Computed values

We ran CCSD(T)//PBE0-D3(BJ) on the gas-phase reaction Ni(CH2CHCH2)2 → NiH(CH2CHCH2) + CH2CCH2 (remark: not checked against measurements; a large T1 diagnostic) and found that its molar reaction enthalpy at 298 K is 315.1 kJ/mol.
When the gas-phase reaction CH3 → CH2 + H is calculated with r²SCAN+rVV10//PBE0-D3(BJ), the molar reaction enthalpy at 298 K is 453.6 kJ/mol.
When the gas-phase reaction BiH2(NH2) → BiH + NH3 is calculated with ωB97M(2)//PBE0-D3(BJ) (remark: not checked against measurements; spin-orbit coupling is treated only roughly), the enthalpy change of the reaction at 298 K is -26.8 kJ/mol.
We ran r²SCAN+rVV10//PBE0-D3(BJ) on the gas-phase reaction WO2Br2 → WOBr2 + O (remark: not checked against measurements; a ground state's spin is unsure) and found that its molar reaction enthalpy at 298 K is 700.7 kJ/mol.
We ran ωB97M-V//PBE0-D3(BJ) on the gas-phase reaction Al(C2H5)2(CH3O) → Al(C2H5)2 + CH3O (remark: not checked against measurements) and found that its molar reaction enthalpy at 298 K is 487.3 kJ/mol.
We ran optB88-vdW//PBE0-D3(BJ) on the gas-phase reaction Pt(MeCp)(CH3)3 → Pt(CH3)2 + cyclo[C(CH3)CHCH(CH3)CHCH] (remark: not checked against measurements) and found that its molar reaction enthalpy at 298 K is 121.8 kJ/mol.
We ran ωB97M-V//PBE0-D3(BJ) on the gas-phase reaction Sn(OMe)2 → SnH(OMe) + HCHO (remark: not checked against measurements) and found that its enthalpy change of the reaction at 298 K is 171.8 kJ/mol, its ΔG_rxn at 298 K and 1 bar is 128 kJ/mol, its ΔG_rxn at 500 K and 1 bar is 97 kJ/mol and its ΔG_rxn at 700 K and 1 bar is 65 kJ/mol.
When the gas-phase reaction SnCl2 + HF → SnFCl + HCl is calculated with ωB97M-V//PBE0-D3(BJ) (remark: not checked against measurements), the enthalpy change of the reaction at 298 K is 18.4 kJ/mol, the ΔG_rxn at 298 K and 1 bar is 16 kJ/mol, the ΔG_rxn at 500 K and 1 bar is 14 kJ/mol and the ΔG_rxn at 700 K and 1 bar is 13 kJ/mol.
When the gas-phase reaction WOCl3 → WCl3 + O is calculated with ωB97M(2)//PBE0-D3(BJ) (remark: not checked against measurements), the molar reaction enthalpy at 298 K is 691.4 kJ/mol.
When the gas-phase reaction SiH(NMe2)3 + NH3 → SiH(NH2)(NMe2)2 + HNMe2 is calculated with r²SCAN-D4//PBE0-D3(BJ) (remark: not checked against measurements), the enthalpy change of the reaction at 298 K is 4.2 kJ/mol.
When the gas-phase reaction Sn(NEtMe)4 + NH3 → Sn(NH2)(NEtMe)3 + HNEtMe is calculated with r²SCAN-D4//PBE0-D3(BJ) (remark: not checked against measurements), the enthalpy change of the reaction at 298 K is -3.9 kJ/mol.
When the gas-phase oxidative addition Pt(CH3)2(cod) + H2 → PtH2(CH3)2(cod) (cod: 1,5-cyclooctadiene) is calculated with r²SCAN-D4//ωB97X-D3(BJ) (remark: the same calculation in ωB97M-V missed its lab check on transition metals' reaction enthalpies; the path may end in a higher isomer of the product), the ΔH of reaction at 298 K is 56.3 kJ/mol.
We ran ωB97M-V//ωB97X-D3(BJ) on the gas-phase ligand exchange Ir(MeCp)(cod) + AlH3 → IrH(cod) + AlH2(MeCp) (cod: 1,5-cyclooctadiene) (remark: not checked against measurements) and found that its ΔH of reaction at 298 K is 151.8 kJ/mol, its reaction free energy ΔG at 100 °C and 1 bar is 129.8 kJ/mol, its reaction free energy ΔG at 200 °C and 1 bar is 123.8 kJ/mol, its reaction free energy ΔG at 300 °C and 1 bar is 117.8 kJ/mol and its reaction free energy ΔG at 400 °C and 1 bar is 111.7 kJ/mol.
We ran ωB97M-V//PBE0-D3(BJ) on the gas-phase reaction SiCl3(OiPr) → SiHCl3 + Me2CO (remark: not checked against measurements) and found that its enthalpy change of the reaction at 298 K is 164.9 kJ/mol, its ΔG_rxn at 298 K and 1 bar is 112 kJ/mol, its ΔG_rxn at 500 K and 1 bar is 74 kJ/mol and its ΔG_rxn at 700 K and 1 bar is 37 kJ/mol.
When the gas-phase ligand exchange MoBr4 + BH3 → MoHBr3 + BH2Br is calculated with r²SCAN-D4//ωB97X-D3(BJ) (remark: not checked against measurements), the ΔH of reaction at 298 K is 32.5 kJ/mol.
When the gas-phase reaction MoOBr4 + H2 → Mo(O)HBr3 + HBr is calculated with ωB97M-V//PBE0-D3(BJ) (remark: not checked against measurements), the enthalpy change of the reaction at 298 K is 24.5 kJ/mol, the ΔG_rxn at 298 K and 1 bar is 12 kJ/mol, the ΔG_rxn at 500 K and 1 bar is 4 kJ/mol and the ΔG_rxn at 700 K and 1 bar is -3 kJ/mol.
We ran CCSD(T)//ωB97X-D3(BJ) on the gas-phase reaction HfI4 + SiF(OSiH3)3 → HfFI3 + SiI(OSiH3)3 (second reactant: a molecular model of a fluoride; surface modeled: silica) (remark: not checked against measurements) and found that its ΔH of reaction at 298 K is 46.4 kJ/mol.
We ran ωB97M-V//ωB97X-D3(BJ) on the gas-phase reaction Si(CH3)3(OCH3) + SiH(OSiH3)3 → Si(CH3)3(Si(OSiH3)3) + CH3OH (second reactant: a molecular model of a hydride; surface modeled: silica) (remark: not checked against measurements) and found that its ΔH of reaction at 298 K is 124.1 kJ/mol, its reaction free energy ΔG at 100 °C and 1 bar is 126.9 kJ/mol, its reaction free energy ΔG at 200 °C and 1 bar is 128.0 kJ/mol, its reaction free energy ΔG at 300 °C and 1 bar is 129.1 kJ/mol and its reaction free energy ΔG at 400 °C and 1 bar is 130.3 kJ/mol.
We ran PBE0-D3(BJ)//ωB97X-D3(BJ) on the gas-phase addition MoO2I2 + SiH4 → MoH(O)(SiH3O)I2 (remark: not checked against measurements) and found that its ΔH of reaction at 298 K is -62.7 kJ/mol.
When the ligand redistribution MoF5(g) + Al(CH3)3(g) → Mo(CH3)F4(g) + Al(CH3)2F(g) is calculated with PW6B95-D3(BJ)//ωB97X-D3(BJ) (remark: not checked against measurements), the ΔH of reaction at 298 K is -123.7 kJ/mol.
When the gas-phase reaction Al(CH3CH(CH3)O)(CH3)2 + SiH3OH → Al(OSiH3)(CH3)2 + CH3CH(CH3)OH (second reactant: a molecular model of a lone silanol, in its smallest model; surface modeled: silica) is calculated with ωB97M-V//ωB97X-D3(BJ) (remark: not checked against measurements), the ΔH of reaction at 298 K is -23.9 kJ/mol, the reaction free energy ΔG at 100 °C and 1 bar is -29.5 kJ/mol, the reaction free energy ΔG at 200 °C and 1 bar is -30.8 kJ/mol, the reaction free energy ΔG at 300 °C and 1 bar is -32.0 kJ/mol and the reaction free energy ΔG at 400 °C and 1 bar is -33.2 kJ/mol.
When the gas-phase reaction RhF6 → RhF4 + F2 is calculated with r²SCAN+rVV10//PBE0-D3(BJ) (remark: not checked against measurements), the molar reaction enthalpy at 298 K is 302.3 kJ/mol.
We ran PBE0-D3(BJ) on the gas-phase reaction Al(CH3CH(CH3)O)I2 → Al(CH3CHO)I2 + CH3 (remark: not checked against measurements) and found that its molar reaction enthalpy at 298 K is 349.3 kJ/mol and its ΔrS(298 K, 1 bar) is 175 J/(mol K).
When the ligand redistribution WF6(g) + Al(C2H5)3(g) → W(C2H5)F5(g) + Al(C2H5)2F(g) is calculated with ωB97M-V//ωB97X-D3(BJ) (remark: not checked against measurements), the ΔH of reaction at 298 K is -47.6 kJ/mol, the reaction free energy ΔG at 100 °C and 1 bar is -58.7 kJ/mol, the reaction free energy ΔG at 200 °C and 1 bar is -61.6 kJ/mol, the reaction free energy ΔG at 300 °C and 1 bar is -64.5 kJ/mol and the reaction free energy ΔG at 400 °C and 1 bar is -67.4 kJ/mol.